First-principles data

At the DFT (PBEsol) level, a neutral Vac_S center in ScTlS2 (#194) (under +1% of biaxial strain in the (0001) plane, 32-atom cell) shows an average outward relaxation of the first-neighbor shell around the defect of 0.112 angstrom and a maximum host-atom displacement of 0.164 angstrom.